DFT results

compound	system	method	remark	result
amorphous LaAlO3	one Kr atom, at one cell's bottleneck, centred 1.81 Å from the nearest atom of the undisturbed glass, closest contact Kr to O 2.56 Å	PBE0-D3(BJ) on r2SCAN+rVV10 geometries	not checked against measurements; a learned potential made the glass; bonds of the glass change; what the saddle joins is unconfirmed; the barrier is only a lower bound for its path; a lower path may be missing	ETS − E_gas for permeation (TS: highest point of the easiest path through the glass, gas: free-gas reference state) 3.08 eV; activation energy for diffusion, from the most stable site to the top of the easiest path through the glass 2.13 eV
amorphous Ta3N5	one H2 molecule, at one cell's bottleneck, in a ring of 4 Ta and 4 N atoms, centred 1.9 Å from the nearest atom of the undisturbed glass, closest contact H to N 1.90 Å	PBE0-D3(BJ) on r2SCAN+rVV10 geometries	not checked against measurements; a learned potential made the glass; bonds of the glass change; for the intact gas, which may also react with the glass	ETS − E_gas for permeation (TS: highest point of the easiest path through the glass, gas: free-gas reference state) 1.30 eV; activation energy for diffusion, from the most stable site to the top of the easiest path through the glass 1.52 eV
amorphous phase of Ta2O5	one Ne atom	r2SCAN+rVV10	not checked against measurements; a learned potential made the glass; in some cells the top is approximate, as no saddle converged, or the barrier is only a lower bound for its path	5-cell median of the bottleneck energy on the easiest permeation path through the glass, relative to the permeant in vacuum 1.33 eV; E_top − E_gas for permeation, ZPE included (highest point of the easiest path through the glass above the free-gas level, 5-cell median) 1.37 eV; median diffusion activation energy ED (5 cells, maximum along the most favourable pathway through the glass, measured from the most stable site) 1.46 eV; E_diff incl. ZPE (top of easiest path through the glass vs. lowest site, median of 5 cells) 1.48 eV
amorphous As2Se3	one He atom, at one cell's bottleneck, centred 2.08 Å from the nearest atom of the undisturbed glass, closest contact He to Se 2.61 Å	rev-vdW-DF2 on r2SCAN+rVV10 geometries	not checked against measurements; a learned potential made the glass; a lower path may be missing	ETS − E_gas for permeation (TS: highest point of the easiest path through the glass, gas: free-gas reference state) 0.49 eV; activation energy for diffusion, from the most stable site to the top of the easiest path through the glass 0.47 eV
silicon-rich a-SiN:H ([H] = 13 at.%, cell composition Si52N56H16)	one He atom, at one cell's bottleneck, in a ring of 5 Si and 5 N atoms, centred 1.08 Å from the nearest atom of the undisturbed glass, closest contact He to H 1.72 Å	r2SCAN+rVV10	not checked against measurements; the glass is a bond-switching model	ETS − E_gas for permeation (TS: highest point of the easiest path through the glass, gas: free-gas reference state) 1.70 eV; activation energy for diffusion, from the most stable site to the top of the easiest path through the glass 1.70 eV; zero-point energy correction to the permeation barrier 0.08 eV
amorphous TiSi2O6	one Cl2 molecule	rev-vdW-DF2 on r2SCAN+rVV10 geometries	not checked against measurements; a learned potential made the glass; for the intact gas, which may also react with the glass; in some cells counted from a lower form of the glass, or a lower path may be missing	5-cell median of the bottleneck energy on the easiest permeation path through the glass, relative to the permeant in vacuum 1.91 eV; median diffusion activation energy ED (5 cells, maximum along the most favourable pathway through the glass, measured from the most stable site) 2.37 eV
amorphous GeO2	one H2O molecule, at one cell's bottleneck, centred 2.43 Å from the nearest atom of the undisturbed glass, closest contact H to O 1.84 Å	r2SCAN+rVV10	not checked against measurements; a learned potential made the glass; the gas only turns or shifts at the saddle; a lower path may be missing	ETS − E_gas for permeation (TS: highest point of the easiest path through the glass, gas: free-gas reference state) -0.02 eV; activation energy for diffusion, from the most stable site to the top of the easiest path through the glass 0.73 eV; zero-point energy correction to the permeation barrier 0.09 eV
amorphous GeSe2	one CO2 molecule, at one cell's bottleneck, centred 1.75 Å from the nearest atom of the undisturbed glass, closest contact C to Se 2.99 Å	PBE0-D3(BJ) on r2SCAN+rVV10 geometries	not checked against measurements; a learned potential made the glass; counted from a lower form of the glass	ETS − E_gas for permeation (TS: highest point of the easiest path through the glass, gas: free-gas reference state) 0.86 eV; activation energy for diffusion, from the most stable site to the top of the easiest path through the glass 1.28 eV
amorphous phase of ZrO2	one triplet O2 molecule, closest guest–host pair O···Zr at 2.12 Å, in one cell's bottleneck centred 1.53 Å from the nearest atom of the glass without the guest	PBE0-D3(BJ) on r2SCAN+rVV10 geometries	not checked against measurements; a learned potential made the glass; bonds of the glass change; the search can miss sites where the gas takes an electron or reacts; for the intact gas, which may also react with the glass; the gas reacts beyond the saddle; a lower path may be missing	ETS − E_gas for permeation (TS: highest point of the easiest path through the glass, gas: free-gas reference state) 4.43 eV
amorphous Y2Si2O7	one N2 molecule, at one cell's bottleneck, in a ring of 2 Y, 3 Si and 5 O atoms, centred 1.74 Å from the nearest atom of the undisturbed glass, closest contact N to O 2.35 Å	rev-vdW-DF2 on r2SCAN+rVV10 geometries	not checked against measurements; a learned potential made the glass; bonds of the glass change; a lower path may be missing	ETS − E_gas for permeation (TS: highest point of the easiest path through the glass, gas: free-gas reference state) 3.78 eV; activation energy for diffusion, from the most stable site to the top of the easiest path through the glass 3.43 eV
amorphous phase of Na2Si2O5	one H2O molecule, at one cell's bottleneck, in a ring of 4 Na, 2 Si and 6 O atoms, centred 0.4 Å from the nearest atom of the undisturbed glass, closest contact H to O 1.60 Å	PBE0-D3(BJ) on r2SCAN+rVV10 geometries	not checked against measurements; a learned potential made the glass; bonds of the glass change; for the intact gas, which may also react with the glass; a lower path may be missing	ETS − E_gas for permeation (TS: highest point of the easiest path through the glass, gas: free-gas reference state) 0.27 eV; activation energy for diffusion, from the most stable site to the top of the easiest path through the glass 1.41 eV
amorphous phase of HfAl2O5	one triplet O2 molecule, at one cell's bottleneck, in a ring of 4 Al, 1 Hf and 5 O atoms, centred 1.74 Å from the nearest atom of the undisturbed glass, closest contact O to O 2.27 Å	rev-vdW-DF2 on r2SCAN+rVV10 geometries	not checked against measurements; a learned potential made the glass; the search can miss sites where the gas takes an electron or reacts; for the intact gas, which may also react with the glass	ETS − E_gas for permeation (TS: highest point of the easiest path through the glass, gas: free-gas reference state) 3.20 eV; activation energy for diffusion, from the most stable site to the top of the easiest path through the glass 1.78 eV
amorphous phase of MgAl2O4	one Kr atom, at one cell's bottleneck, in a ring of 4 Al, 1 Mg and 5 O atoms, centred 1.98 Å from the nearest atom of the undisturbed glass, closest contact Kr to O 2.49 Å	r2SCAN+rVV10	not checked against measurements; a learned potential made the glass; bonds of the glass change; a lower path may be missing	ETS − E_gas for permeation (TS: highest point of the easiest path through the glass, gas: free-gas reference state) 7.05 eV; activation energy for diffusion, from the most stable site to the top of the easiest path through the glass 4.30 eV; zero-point energy correction to the permeation barrier 0.03 eV
amorphous phase of WO3	one Ar atom, closest guest–host pair Ar···O at 3.40 Å, in one cell's bottleneck centred 3.4 Å from the nearest atom of the glass without the guest	PBE0-D3(BJ) on r2SCAN+rVV10 geometries	not checked against measurements; a learned potential made the glass; its cells are open ones, with large voids; one of the path's saddles is unconfirmed, so the barrier may be too low	ETS − E_gas for permeation (TS: highest point of the easiest path through the glass, gas: free-gas reference state) -0.13 eV
amorphous SiO2 structure of typical density obtained via bond-switching moves	one HF molecule, at one cell's bottleneck, in a ring of 8 Si and 8 O atoms, centred 1.98 Å from the nearest atom of the undisturbed glass, closest contact H to O 1.60 Å	r2SCAN on r2SCAN+rVV10 geometries	not checked against measurements; the glass is a bond-switching model	ETS − E_gas for permeation (TS: highest point of the easiest path through the glass, gas: free-gas reference state) 0.23 eV; activation energy for diffusion, from the most stable site to the top of the easiest path through the glass 0.69 eV
amorphous phase of GeS2	one Cl2 molecule, closest guest–host pair Cl···S at 3.04 Å, in one cell's bottleneck centred 1.77 Å from the nearest atom of the glass without the guest	r2SCAN on r2SCAN+rVV10 geometries	not checked against measurements; a learned potential made the glass; for the intact gas, which may also react with the glass; the gas reacts beyond the saddle; the barrier is only a lower bound for its path	ETS − E_gas for permeation (TS: highest point of the easiest path through the glass, gas: free-gas reference state) 0.88 eV; activation energy for diffusion, from the most stable site to the top of the easiest path through the glass 0.91 eV